{"formula": "GaInSSe", "case": "sheet, bilayer, parallel stacking, Se over S", "xc": "r2SCAN+D3(BJ)", "remark": "doubtful", "CBM depth below vacuum [eV]": 4.76}
{"formula": "PtS2", "case": "sheet", "xc": "HSE06@PBE", "CBM depth below vacuum [eV]": 4.32}
{"formula": "Ga2SeS", "case": "sheet, two monolayers stacked with a 180° twist, selenium above sulfur", "xc": "DFT (LDA)", "remark": "doubtful", "CBM depth below vacuum [eV]": 4.26}
{"formula": "Zn2PBr", "case": "sheet, parallel-stacked bilayer, Br on top of Br", "xc": "DFT (r2SCAN)", "remark": "doubtful", "CBM depth below vacuum [eV]": 4.04}
{"formula": "BiSbSeTe2", "case": "sheet, parallel-stacked bilayer, Te on top of Te", "xc": "PBE+D3", "remark": "doubtful", "CBM depth below vacuum [eV]": 4.35}
{"formula": "PbSe", "case": "sheet, bilayer, 180° twist, Pb on top of Pb", "xc": "hybrid DFT (HSE06)", "remark": "doubtful", "CBM depth below vacuum [eV]": 5.71}
{"formula": "MoTe2", "case": "sheet", "xc": "hybrid DFT (HSE06)", "CBM depth below vacuum [eV]": 3.56}
{"formula": "InGaS2", "case": "sheet, two layers, turned 180°, S over a hollow", "xc": "HSE06@PBE", "remark": "doubtful", "CBM depth below vacuum [eV]": 4.57}